DFT results

RbLiMnO₂ [Amm2]
functional: DFT-r2SCAN
largest atomic moment: 3.66 μB
magnetisation: 0.00 T
lead of parallel spins over the best other order: -152 meV per magnetic atom

SrCoRhSi2 [P4/nmm]
functional: DFT-r2SCAN
largest atomic moment: 0.52 μB
magnetisation: 0.05 T
size of the spin polarisation at Fermi level: 20 %
lead of parallel spins over the best other order: 0.0 meV per magnetic atom

Li₂AgO₂ [C2/m]
functional: DFT-r2SCAN
largest atomic moment: 0.39 μB

Cr₂F₇ [Imma]
functional: DFT-r2SCAN
largest atomic moment: 2.36 μB
magnetisation: 0.00 T
lead of parallel spins over the best other order: -21 meV per magnetic atom

FeCo₂Rh [Fm-3m]
functional: DFT-r2SCAN
largest atomic moment: 3.07 μB
magnetisation: 1.88 T
size of the spin polarisation at Fermi level: 70 %
lead of parallel spins over the best other order: 275 meV per magnetic atom

Mg₂Ni₃FeO₈ [R3m]
functional: DFT-r2SCAN
remark: the magnetic order is undecided
largest atomic moment: 3.56 μB
magnetisation: 0.17 T
lead of parallel spins over the best other order: -65 meV per magnetic atom

KMnO₂ [I-42d]
functional: DFT-r2SCAN
largest atomic moment: 2.95 μB
magnetisation: 0.00 T
lead of parallel spins over the best other order: -80 meV per magnetic atom

KCo₂O₃ [P2₁]
functional: r²SCAN+U+rVV10
largest atomic moment: 2.70 μB
magnetisation: 0.00 T
lead of parallel spins over the best other order: -148.1 meV per magnetic atom

Mn₄Co₇Si₆ [Im-3m]
functional: DFT-r2SCAN
remark: the magnetic order is undecided
largest atomic moment: 3.50 μB
magnetisation: 1.04 T
size of the spin polarisation at Fermi level: 29 %
lead of parallel spins over the best other order: 59 meV per magnetic atom

Ba2Mn2BiAs3 [Imm2]
functional: DFT-r2SCAN
largest atomic moment: 4.03 μB
lead of parallel spins over the best other order: -399.5 meV per magnetic atom

PbNi3O6 [C2/m]
functional: r²SCAN+rVV10
largest atomic moment: 1.57 μB
magnetisation: 0.00 T
lead of parallel spins over the best other order: -12 meV per magnetic atom

Na5RhO4 [C2/m]
functional: DFT-r2SCAN
largest atomic moment: 1.12 μB
magnetisation: 0.00 T
lead of parallel spins over the best other order: -4 meV per magnetic atom